DFT results

The Cl_S defect (site 2 of 2) in rhombohedral S2 Ta1 (R-3m) (1 of 16 replaced) was studied in PBE+D3(BJ), where its substitutional energy equals 0.02 eV.